Computed values

Formula & Symmetry & Method & Result \\
\hline
SiSe & Cmcm & HSE06+D3 & calculated least direct gap 0.50 eV; calculated band gap with spin-orbit coupling 0.42 eV; density 3.79 g/cm³; energy above competing phases 47 meV/atom \\
NaScSnN2 & P6_3mc, no. 186 & HSE06 & calculated least direct gap 2.05 eV \\
Mg3VS4 & P-3m1, no. 164 & HSE06 & calculated least direct gap 2.80 eV \\
Li2Cu2Mg2PH4Cl9 & P1, no. 1 & HSE06 & calculated least direct gap 4.17 eV \\
CuPSe2 & C2/c, no. 15 & r²SCAN+rVV10 & calculated least direct gap 1.06 eV \\
Ba2NiPtO6 & P21/m & r²SCAN+U & calculated least direct gap 1.51 eV \\
ordered Sn0.1Si0.9 & Cc, no. 9 & HSE06 & calculated least direct gap 1.23 eV; calculated band gap with spin-orbit coupling 1.00 eV \\
Na2La2Cu(BO3)3 & Amm2, no. 38 & HSE06 & calculated least direct gap 4.50 eV \\